Simulation summary

r2SCAN ΔSCF on r2SCAN+rVV10 geometries gives a Si atom (bonded to H and 3 C) of intact adsorbed SiHMe3 on dried a-SiO2 with strained, exposed Si atoms and 1.4 free OH groups per nm² (adsorbed at an areal density of 0.69/nm²) (remark: not checked against measurements; one small patch, and a learned potential made the glass; the surface is metastable, as it has a lower form; at best metastable, as a reacted form is lower) a core-level Si 2p3/2 binding-energy shift (relative to Si bonded to H and 3 C in gaseous SiHMe3) of 1.10 eV, an initial-state part of the Si 2p3/2 shift (relative to Si bonded to H and 3 C in gaseous SiHMe3) of 2.01 eV and a final-state (screening) part of the Si 2p3/2 shift (relative to Si bonded to H and 3 C in gaseous SiHMe3) of -0.91 eV.
HSE06 ΔSCF on r2SCAN+rVV10 geometries predicts that a Si atom (bonded to O and 3 C) of intact adsorbed SiMe3(OMe) on amorphous HfO2 with 6.7 OH groups/nm² (adsorbed at an areal density of 0.84/nm²) (remark: not checked against measurements; one small patch, and a learned potential made the glass) has a core-level Si 2p3/2 binding-energy shift (relative to Si bonded to O and 3 C in gaseous SiMe3(OMe)) of -0.40 eV.
RPBE ΔSCF on r2SCAN+rVV10 geometries gives a Si atom (bonded to 3 C and Cl) of intact adsorbed SiMe3Cl on bare NiSi (010) substrate (Pnma axes, b < a, c) (adsorbed at an areal density of 0.89/nm²) (remark: not checked against measurements; the thin slab distorts; the surface is metastable, as it has a lower form; at best metastable, as a reacted form is lower; the hole is probably overscreened in this small cell) a core-level Si 2p3/2 binding-energy shift (relative to Si bonded to 3 C and Cl in gaseous SiMe3Cl, after adding the adsorbate-free surface's work function) of -0.76 eV.
PBEsol ΔSCF on r2SCAN+rVV10 geometries gives a Si atom (in SiH; bonded to H, and to 3 O of the surface) of reacted SiH2I2 (split into SiH (on O), H (on Al) and 2 × I (on Al)) on clean α-Al2O3(0001) surface (adsorbed at an areal density of 0.73/nm²) (remark: not checked against measurements; other products may be lower) a core-level Si 2p3/2 binding-energy shift (relative to Si bonded to 2 H and 2 I in gaseous SiH2I2) of -1.44 eV.
r2SCAN ΔSCF on r2SCAN+rVV10 geometries gives a Si atom (in C6H15O3Si; bonded to 3 O, and to N of the surface) of the adsorbed product of the step N-H* + Si(OEt)4 → N-Si(OEt)3* + EtOH on β-Si3N4(0001) (6.0 NH2/nm², 6.0 NH/nm²) (adsorbed at an areal density of 0.67/nm²) (remark: not checked against measurements; the product may have lower forms) a core-level Si 2p3/2 binding-energy shift (relative to Si bonded to 4 O in gaseous Si(OEt)4) of -1.43 eV, an initial-state part of the Si 2p3/2 shift (relative to Si bonded to 4 O in gaseous Si(OEt)4) of -0.40 eV and a final-state (screening) part of the Si 2p3/2 shift (relative to Si bonded to 4 O in gaseous Si(OEt)4) of -1.03 eV.
r2SCAN ΔSCF on r2SCAN+rVV10 geometries gives a Si atom (in ClSi; bonded to Cl, and to 4 Mo of the surface; one of 2 alike) of reacted Si2Cl6 (split into 2 × ClSi (on Mo) and 4 × Cl (on Mo)) on Mo(110) (clean surface) (adsorbed at an areal density of 0.89/nm²) (remark: not checked against measurements; other products may be lower) a core-level Si 2p3/2 binding-energy shift (relative to Si bonded to 3 Cl and Si in gaseous Si2Cl6, after adding the adsorbate-free surface's work function) of -5.15 eV, an initial-state part of the Si 2p3/2 shift (relative to Si bonded to 3 Cl and Si in gaseous Si2Cl6, after adding the adsorbate-free surface's work function) of -2.05 eV and a final-state (screening) part of the Si 2p3/2 shift (relative to Si bonded to 3 Cl and Si in gaseous Si2Cl6, after adding the adsorbate-free surface's work function) of -3.10 eV.
RPBE ΔSCF on r2SCAN+rVV10 geometries predicts that a Si atom (in ClSi; bonded to Cl, and to 2 Ru of the surface) of reacted Si2Cl6 (split into Cl3Si2 (on Ru) and 3 × Cl (on Al and Ru)) on bare RuAl(110) surface (adsorbed at an areal density of 1.00/nm²) (remark: not checked against measurements; other products may be lower) has a core-level Si 2p3/2 binding-energy shift (relative to Si bonded to 3 Cl and Si in gaseous Si2Cl6, after adding the adsorbate-free surface's work function) of -4.21 eV.
PBEsol ΔSCF on r2SCAN+rVV10 geometries predicts that a Si atom (bonded to 2 N and 2 C) of intact adsorbed SiMe2(NMe2)2 on bare NiAl(110) surface (adsorbed at an areal density of 1.08/nm²) (remark: not checked against measurements; the hole is probably overscreened in this small cell) has a core-level Si 2p3/2 binding-energy shift (relative to Si bonded to 2 N and 2 C in gaseous SiMe2(NMe2)2, after adding the adsorbate-free surface's work function) of 1.04 eV.
PBEsol ΔSCF on r2SCAN+rVV10 geometries predicts that a Si atom (in C3H9Si; bonded to 3 C, and to O of the surface) of the adsorbed product of the step O-H* + SiMe3(NMe2) → O-SiMe3* + HNMe2 on (0001) face of wurtzite-structure ZnO after hydroxylation, carrying 5.6 OH bridges per nm² (adsorbed at an areal density of 0.92/nm²) (remark: not checked against measurements; the slab has an unscreened polarization field; the product may have lower forms) has a core-level Si 2p3/2 binding-energy shift (relative to Si bonded to N and 3 C in gaseous SiMe3(NMe2)) of -1.76 eV.
r2SCAN ΔSCF on r2SCAN+rVV10 geometries predicts that a Si atom (bonded to N and 3 C) of intact adsorbed SiMe3(NMe2) on bare Co(0001) (coverage 1.19 per nm²) (remark: not checked against measurements; the hole is probably overscreened in this small cell) has a core-level Si 2p3/2 binding-energy shift (relative to Si bonded to N and 3 C in gaseous SiMe3(NMe2), after adding the adsorbate-free surface's work function) of 0.20 eV and a final-state (screening) part of the Si 2p3/2 shift (relative to Si bonded to N and 3 C in gaseous SiMe3(NMe2), after adding the adsorbate-free surface's work function) of -1.68 eV.
PBEsol ΔSCF on r2SCAN+rVV10 geometries gives a Si atom (in C6H15NSi; bonded to H and N, and to N and 3 Ta of the surface) of reacted SiH3(NiPr2) (split into C6H16NSi (on N and Ta) and H (on Ta)) on adsorbate-free cubic-phase TaN(100) with structural distortion (adsorbed at an areal density of 0.65/nm²) (remark: not checked against measurements; the thin slab distorts; the surface is metastable, as it has a lower form; the slab is probably too thin, so it may be 0.4 eV off; other products may be lower) a core-level Si 2p3/2 binding-energy shift (relative to Si bonded to 3 H and N in gaseous SiH3(NiPr2), after adding the adsorbate-free surface's work function) of -2.31 eV.
r2SCAN ΔSCF on r2SCAN+rVV10 geometries predicts that a Si atom (in C3H9Si; bonded to 3 C, and to O of the surface) of the adsorbed product of the step O-H* + SiMe3(NMe2) → O-SiMe3* + HNMe2 on Ge(100)-(2×1), with one OH and one H on each dimer, and every OH on the same side of the row (coverage 0.78 per nm²) (remark: not checked against measurements; the product may have lower forms) has a core-level Si 2p3/2 binding-energy shift (relative to Si bonded to N and 3 C in gaseous SiMe3(NMe2)) of -0.71 eV, an initial-state part of the Si 2p3/2 shift (relative to Si bonded to N and 3 C in gaseous SiMe3(NMe2)) of 0.52 eV and a final-state (screening) part of the Si 2p3/2 shift (relative to Si bonded to N and 3 C in gaseous SiMe3(NMe2)) of -1.23 eV.
RPBE ΔSCF on r2SCAN+rVV10 geometries predicts that a Si atom (bonded to 2 H and 2 Cl, and to Ti and 2 Si of the surface) of intact adsorbed SiH2Cl2 on bare C54-phase TiSi2(001) (adsorbed at an areal density of 0.64/nm²) (remark: not checked against measurements; the thin slab distorts; the surface is metastable, as it has a lower form; at best metastable, as a reacted form is lower) has a core-level Si 2p3/2 binding-energy shift (relative to Si bonded to 2 H and 2 Cl in gaseous SiH2Cl2, after adding the adsorbate-free surface's work function) of -4.05 eV.
RPBE ΔSCF on r2SCAN+rVV10 geometries gives a Si atom (in F3Si; bonded to 3 F, and to W of the surface) of reacted SiF4 (split into F3Si (on W) and F (on W)) on bare W(110) (coverage 0.88 per nm²) (remark: not checked against measurements; other products may be lower) a core-level Si 2p3/2 binding-energy shift (relative to Si bonded to 4 F in gaseous SiF4, after adding the adsorbate-free surface's work function) of -5.13 eV.
r2SCAN ΔSCF on r2SCAN+rVV10 geometries gives a Si atom (in C2H6Si; bonded to 2 C, and to 3 Cu of the surface) of the adsorbed product of the step SiMe3* → SiMe2* + Me* (earlier: SiMe3(NMe2) dissociates at its bond to NMe2) on bare Cu(111) (coverage 1.14 per nm²) (remark: not checked against measurements; the product may have lower forms) a core-level Si 2p3/2 binding-energy shift (relative to Si bonded to N and 3 C in gaseous SiMe3(NMe2), after adding the adsorbate-free surface's work function) of -1.85 eV, an initial-state part of the Si 2p3/2 shift (relative to Si bonded to N and 3 C in gaseous SiMe3(NMe2), after adding the adsorbate-free surface's work function) of 1.77 eV and a final-state (screening) part of the Si 2p3/2 shift (relative to Si bonded to N and 3 C in gaseous SiMe3(NMe2), after adding the adsorbate-free surface's work function) of -3.62 eV.
RPBE ΔSCF on r2SCAN+rVV10 geometries predicts that a Si atom (bonded to 2 F, and to Co and Si of the surface) of intact adsorbed SiF2 on bare CoSi2(111), ending in a Si-Co-Si trilayer (coverage 0.91 per nm²) (remark: not checked against measurements) has a core-level Si 2p3/2 binding-energy shift (relative to Si bonded to 2 F in gaseous SiF2, after adding the adsorbate-free surface's work function) of -3.89 eV.
r2SCAN ΔSCF on r2SCAN+rVV10 geometries gives a Si atom (in SiH2; bonded to 2 H, and to 2 Si of the surface) of reacted SiH2 (inserted into a surface Si-Si bond) on Si(100)-(2×1), with one H on each dimer atom (coverage 0.85 per nm²) (remark: not checked against measurements; other products may be lower) a core-level Si 2p3/2 binding-energy shift (relative to Si bonded to 2 H in gaseous SiH2) of -3.84 eV, an initial-state part of the Si 2p3/2 shift (relative to Si bonded to 2 H in gaseous SiH2) of -0.53 eV and a final-state (screening) part of the Si 2p3/2 shift (relative to Si bonded to 2 H in gaseous SiH2) of -3.31 eV.
r2SCAN ΔSCF on r2SCAN+rVV10 geometries predicts that a Si atom (in H3OSi; bonded to 2 H and O, and to O of the surface) of the adsorbed product of the step O-SiH3* + H2O → O-SiH2(OH)* + H2 (earlier: SiH3(NiPr2) binds at O-H and loses NiPr2 as HNiPr2) on amorphous InGaZnO4 with 6.9 OH groups/nm² (adsorbed at an areal density of 0.86/nm²) (remark: not checked against measurements; one small patch, and a learned potential made the glass; the surface is metastable, as it has a lower form; the product may have lower forms) has a core-level Si 2p3/2 binding-energy shift (relative to Si bonded to 3 H and N in gaseous SiH3(NiPr2)) of -0.18 eV, an initial-state part of the Si 2p3/2 shift (relative to Si bonded to 3 H and N in gaseous SiH3(NiPr2)) of 0.61 eV and a final-state (screening) part of the Si 2p3/2 shift (relative to Si bonded to 3 H and N in gaseous SiH3(NiPr2)) of -0.79 eV.
PBEsol ΔSCF on r2SCAN+rVV10 geometries predicts that a Si atom (in Cl3Si; bonded to 3 Cl, and to F of the surface) of reacted SiCl4 (split into Cl3Si (on F) and Cl (on Al)) on (0001) surface of AlN with three fluorine atoms for every four outermost aluminum atoms (adsorbed at an areal density of 1.00/nm²) (remark: not checked against measurements; the slab has an unscreened polarization field; other products may be lower) has a core-level Si 2p3/2 binding-energy shift (relative to Si bonded to 4 Cl in gaseous SiCl4) of 0.69 eV.
PBEsol ΔSCF on r2SCAN+rVV10 geometries gives a Si atom (in ClSi; bonded to Cl, and to 3 Ru of the surface) of reacted SiCl2 (split into ClSi (on Ru) and Cl (on Ru)) on Ru(0001) (clean surface) (adsorbed at an areal density of 0.99/nm²) (remark: not checked against measurements; other products may be lower) a core-level Si 2p3/2 binding-energy shift (relative to Si bonded to 2 Cl in gaseous SiCl2, after adding the adsorbate-free surface's work function) of -4.54 eV.
PBEsol ΔSCF on r2SCAN+rVV10 geometries predicts that a Si atom (bonded to N and 3 C) of intact adsorbed SiMe3(NMe2) on bare TiN(100) (coverage 0.86 per nm²) (remark: not checked against measurements; the hole is probably overscreened in this small cell) has a core-level Si 2p3/2 binding-energy shift (relative to Si bonded to N and 3 C in gaseous SiMe3(NMe2), after adding the adsorbate-free surface's work function) of -0.63 eV.
r2SCAN ΔSCF on r2SCAN+rVV10 geometries predicts that a Si atom (bonded to 3 C and Cl) of intact adsorbed SiMe3Cl on Rh(111) (clean surface) (adsorbed at an areal density of 1.01/nm²) (remark: not checked against measurements; at best metastable, as a reacted form is lower) has a core-level Si 2p3/2 binding-energy shift (relative to Si bonded to 3 C and Cl in gaseous SiMe3Cl, after adding the adsorbate-free surface's work function) of -0.54 eV, an initial-state part of the Si 2p3/2 shift (relative to Si bonded to 3 C and Cl in gaseous SiMe3Cl, after adding the adsorbate-free surface's work function) of 1.33 eV and a final-state (screening) part of the Si 2p3/2 shift (relative to Si bonded to 3 C and Cl in gaseous SiMe3Cl, after adding the adsorbate-free surface's work function) of -1.87 eV.
RPBE ΔSCF on r2SCAN+rVV10 geometries predicts that a Si atom (in H4NSi3; bonded to H and N, and to 2 Ir of the surface) of reacted trisilylamine (split into H4NSi3 (on Ir and O) and 5 × H (on Ir)) on Ir(111) with a quarter monolayer of O adsorbed at fcc hollows in a (2×2) pattern (adsorbed at an areal density of 0.98/nm²) (remark: not checked against measurements; other products may be lower) has a core-level Si 2p3/2 binding-energy shift (relative to Si bonded to 3 H and N in gaseous SiH3(NSi2H6), after adding the adsorbate-free surface's work function) of -1.09 eV.
HSE06 ΔSCF on r2SCAN+rVV10 geometries predicts that a Si atom (in C3H9Si; bonded to 3 C, and to O of the surface) of the adsorbed product of the step O-H* + SiMe3(NMe2) → O-SiMe3* + HNMe2 on MgO with a hydroxylated (111) face carrying bridging OH at an areal density of 13.1 nm⁻² (adsorbed at an areal density of 1.09/nm²) (remark: not checked against measurements; the product may have lower forms) has a core-level Si 2p3/2 binding-energy shift (relative to Si bonded to N and 3 C in gaseous SiMe3(NMe2)) of -1.69 eV.